formula	system	method	remark	core-level Zr 3d5/2 binding energy (from the vacuum level of the adsorbate-free surface, calibrated to one measured line) [eV]
clean m-ZrO2(001)	surface Zr atom (bonded to 6 O, and to O of the adsorbate; 1.1 Å below the adsorbate-free surface's top heavy atom) beside reacted MeOH (split into CH3O (on Zr) and H (on O)), surface coverage 0.93 nm⁻²	HSE06 ΔSCF on r²SCAN+rVV10 geometries	its lab check passed, but had no case like this; the surface is metastable, as it has a lower form; its calibration, in a metal, may not carry over; other products may be lower; less sure for a transition metal in a compound	187.64